Calculated properties

When C6H16O4P2 in #2 (at a pressure of 8 GPa) is calculated with optPBE-vdW, the electron band mass is 1.01 mₑ.

When BaAlBO3F2 in #176 (at a pressure of 4 GPa) is calculated with HSE06+BSE, the lowest direct exciton binding energy is 1.768 eV, the energy of the first bright exciton is 7.794 eV and the n(589 nm) with excitonic effects is 1.727.